Crystal  Space group  Method  Result
SrPt3P  Cmcm  r2SCAN meta-GGA  mean Sr Bader volume 16.1 Å3; mean Pt Bader volume 20.8 Å3; mean P Bader volume 13.6 Å3
LiSr2OsN4  P2_1/m, No. 11  r2SCAN meta-GGA  mean Li Bader volume 3.3 Å3; mean Sr Bader volume 17.0 Å3; mean Os Bader volume 13.5 Å3; mean N Bader volume 16.9 Å3